Computed values

Task: estimate the HSE06 hybrid DFT result for a regular Ge–Ge bond carrying 2 additional H atoms, near the GeO2/Ge(001) interface (structural model 2) (in the germanium, 0.0 Å away from interface 1) (remark: one site in one model; a metastable level; the passivant doesn't stay bonded at the defect; the defect moves or rebonds away from this site; this method missed its lab check).
Answer: (+2/+1) charge transition level above the Ge VBM 0.11 eV